At the r2SCAN+SOC level, tetragonal MoKPO5Cl in P4/nmm shows a net magnetic moment of 0.11 μB/atom. At the HSEsol level, the (11-20) facet of rhombohedral HgMnTe2 in R-3m (7.6 Å film) shows a net magnetic moment of 0.96 μB/atom. According to PBEsol, the (10-10) facet of trigonal CuNi2Co2 in P-3m1 (6.4 Å film) has a net magnetic moment of 0.95 μB/atom. According to PBEsol, the (010) facet of monoclinic iron thiochromite in C2/m (7.8 Å film) (remark: doubtful) has a net magnetic moment of 0.17 μB/atom.